DFT results

## Ti8InBi2 (C2/m)
r2SCAN meta-GGA results
electric field gradient Vzz at In: 9.22 ×10²¹ V/m²
In quadrupolar asymmetry parameter ηQ: 0.08
abs(CQ) for In: 172 MHz
highest nuclear quadrupole resonance frequency of indium: 28.7 MHz
electric field gradient Vzz at Bi: 10.2 ×10²¹ V/m²
Bi quadrupolar asymmetry parameter ηQ: 0.79

## Ge2SiSe4 (P2_1/c)
r2SCAN+rVV10 results
electric field gradient Vzz at Si: -0.57 ×10²¹ V/m²
Si quadrupolar asymmetry parameter ηQ: 0.99